Calculated properties

According to HISS+SOC, HfRhPtZn [I-4m2] has an atomic volume of 15.4 Å^3/atom.
According to r2SCAN+D3(BJ), Se4O9 [R-3] ((0001) biaxial strain, ε = -3%) has an atomic volume of 12.0 Å^3/atom.